compound & symmetry & theory & volume [Å³ per atom] \\
\hline
I6 Pb1 Pt1 & C2/c & r2SCAN+rVV10 & 39.0 \\
Ga1 In1 Li1 & Pmma & GGA-PBEsol & 19.0 \\